Simulation summary

BaHf$_2$O$_6$Sr (space group No. 123) was studied in r2SCAN, where its calculated VBM–CBM gap equals 4.24 eV.

Within PET-MAD-S 1.6 (machine-learned potential), Mo$_6$W (space group No. 69) (ε$_{biax}$ = -3% in the (010) plane, all other strains zero) is found to have a strain energy of 39.19 meV/atom and an avg. in-plane stress (+ = tension) of -13.77 GPa.